Simulation summary

tetragonal RbNaO in P4/nmm, neutral Na vacancy (V_Na), 24-atom cell by DD-r2SCANH (remark: doubtful: the run may have ended in a false, metastable or unconverged electronic or spin state) → calculated widest gap near the Fermi level 3.609 eV, calculated gap between filled and empty levels 0.000 eV, largest spin moment on one atom 0.240 μB
trigonal In3Ga3S2Se4 in P3m1, Cl substitutional on Se (Cl_Se) (site 1 of 4), 1 in 12 by HSE06+D3(BJ) (remark: doubtful) → calculated widest gap near the Fermi level 1.153 eV, net spin moment of the cell 0.500 μB, largest spin moment on one atom 0.019 μB
orthorhombic BaSn2O3 in Pca2_1, As substitutional on O (As_O) (site 2 of 3), 1 in 12 by HSE (remark: doubtful: a missing or small moment may come from starting with too little spin, or none) → calculated widest gap near the Fermi level 1.101 eV, calculated gap between filled and empty levels 0.000 eV
tetragonal KAgSe in P4/nmm, neutral K vacancy (V_K), 24-atom cell by HSE → calculated widest gap near the Fermi level 1.433 eV, calculated gap between filled and empty levels 0.000 eV